r2SCAN run on Ge (Fd-3m), interstitial F at the perfect screw dislocation, Burgers vector 1/2⟨110⟩, line along ⟨110⟩, core structure: glide set, reconstructed with a double period, one defect per 16.1 Å of line finished: distance from F to its nearest atom (at the core, charge +1) = 2.01 Å, Löwdin charge of F (at the core, charge +1) = -0.46 e, distance of its best site from the core's centre (charge +1) = 0.4 Å, excess Voronoi volume of its best site in the clean core (charge +1) = 3.5 %
r2SCAN run on GaN (P63mc), F replacing N at a mixed edge–screw threading dislocation with an a+c Burgers vector, Burgers vector 1/3⟨11-23⟩, line along [0001], glide plane (1-100), lowest core structure found, one defect per 10.4 Å of line finished: distance from F to its nearest atom (at the core, charge +2) = 1.94 Å, Löwdin charge of F (at the core, charge +2) = -0.41 e, distance of its best site from the core's centre (charge +2) = 3.6 Å, excess Voronoi volume of its best site in the clean core (charge +2) = 12.2 %
r2SCAN run on GaAs (F-43m), F in an interstitial site at the As core of the perfect 60° dislocation, Burgers vector 1/2⟨110⟩, line along ⟨110⟩, glide plane (111), core structure: glide set, with a 5/7 ring and a single period, one defect per 16.0 Å of line finished: distance from F to its nearest atom (in the bulk, charge -1) = 2.30 Å, Löwdin charge of F (in the bulk, charge -1) = -0.52 e